Compound  Space group  System  Method  Remark  Result
cobalt distannide  I4/mcm, tetragonal  -  SOGGA11  -  DOS within ~0.4 eV of E<sub>F</sub> 0.545 states/eV per atom
La<sub>2</sub>Pd<sub>2</sub>O<sub>5</sub>  P4<sub>2</sub>/m, tetragonal  In-on-Pd substitution, 1 of 8 replaced  PBEsol  doubtful: the moment doesn't fit the electron count, so bands are partly filled on this k-mesh  total magnetization of the cell 0.701 μ_B; highest spin magnetic moment among all atomic sites 0.200 μ_B